crystal & space group & case & functional & remark & E$_{surf}$ [J m⁻²] \\
\hline
RbBePO4 & Pna21 & (110) surface & r2SCAN & - & 0.55 \\
Ga2HfS4 & P3m1 & (0001) surface & r²SCAN+rVV10 & - & 0.13 \\
Ti$_{2}$Co$_{2}$SnSe(113) surface & P$\bar{4}$m2 & nonmagnetic calculation & r2SCAN & - & 1.93 \\
FeNiPtCu & Pmmm & (111) surface & r2SCAN & - & 1.81 \\
MnBeB3 & Pmn21 & (101) surface, no spin & r2SCAN & - & 2.32 \\
Hf$_{2}$O(011) surface & Pnnm & - & r2SCAN & - & 1.95 \\
Mo3C2 & Pnnm & (111) surface & r2SCAN & - & 2.45 \\
K$_{2}$Ba$_{2}$Mg$_{7}$Ga$_{4}$F$_{24}$(110) surface & Fd$\bar{3}$m & - & r2SCAN & - & 0.64 \\
Cs$_{2}$Hf$_{6}$O$_{13}$(110) surface & C2/m & - & r2SCAN & - & 0.88 \\
NiTi$_{2}$O$_{5}$(023) surface & Cmcm & - & r²SCAN+U & - & 0.89 \\
BeZrN$_{2}$(01$\bar{1}$1) surface & P3m1 & - & r2SCAN & may be polar & 1.17 \\
LuTiTaO$_{6}$(211) surface & Pna2$_{1}$ & - & r2SCAN & - & 1.40 \\
Sn5PoTe4 & I4mm & (114) surface & r²SCAN+rVV10 & - & 0.39 \\
BaRh2Sb2 & I4/mmm & (001) surface & r2SCAN & - & 0.53 \\
Zn3BeAl8O16 & P-4m2 & (110) surface & r2SCAN & - & 1.68 \\
Zn$_{2}$GeSiAs$_{4}$(110) surface & I$\bar{4}$ & - & r2SCAN & - & 0.74 \\
V$_{2}$Mn$_{5}$Co$_{2}$Al$_{3}$(10$\bar{1}$2) surface & P$\bar{3}$m1 & - & r2SCAN & - & 2.10 \\
PbSi$_{2}$Se$_{2}$(01$\bar{1}$1) surface & P$\bar{3}$m1 & - & r²SCAN+rVV10 & - & 0.49 \\
SbAsTe$_{2}$S(01$\bar{1}$2) surface & P3m1 & - & r²SCAN+rVV10 & - & 0.32 \\
CsCdBr2Cl & P4/mmm & (102) surface & r2SCAN & - & 0.20 \\
C$_{7}$H$_{12}$(120) surface & P$\bar{1}$ & - & r²SCAN+rVV10 & - & 0.10 \\
rhombohedral InGaAl3BiSb4 & R3m & (0001) face & r²SCAN+rVV10 & may be polar & 0.82 \\
Ga2AlO4 & C2/m & (20-1) surface & r2SCAN & - & 0.93 \\
Tb$_{5}$O$_{4}$F$_{7}$(131) surface & Aem2 & - & r2SCAN & - & 1.13 \\
LiAuGa2 & Fm-3m & (311) surface & r2SCAN & - & 0.45 \\
TmMgS$_{2}$(100) surface & Fd$\bar{3}$m & - & r2SCAN & - & 0.57 \\
Ba$_{2}$Hg(BO$_{3}$)$_{2}$(010) surface & Pbca & - & r2SCAN & - & 0.39 \\
Ta$_{3}$WN$_{4}$(11$\bar{2}$0) surface & P$\bar{6}$m2 & - & r2SCAN & - & 2.55 \\
Cu$_{4}$Si$_{5}$S$_{8}$(112) surface & I$\bar{4}$m2 & - & r2SCAN & - & 0.47 \\
Li$_{2}$CuSb(112) surface & P4/nmm & - & r2SCAN & - & 0.50 \\
C15 ZrV2 & Fd-3m & (111) surface & PBEsol & - & 2.31 \\
Ag3In8Ga & C2 & (221) surface & PBEsol & - & 0.67 \\